N12 predicts that the (100) facet of orthorhombic LaAuInGa2 [Imm2] (slab thickness = 6.5 Å) has a WF of 3.61 eV. r2SCAN meta-GGA gives a (10-10) film of CoPd (thickness ≈ 9 Å, indexed as {211} in the underlying cubic cell, Cu substituted for the outermost Pd) a WF of 4.61 eV. HSE06 hybrid DFT predicts that the (001) facet of orthorhombic La2Sb [Pnma] (slab thickness = 10.5 Å) has a WF of 2.64 eV. DFT (PBEsol) gives the (100) facet of tetragonal CeZn2Al2 [I4/mmm] (slab thickness = 6.2 Å) (remark: doubtful) a WF of 4.08 eV.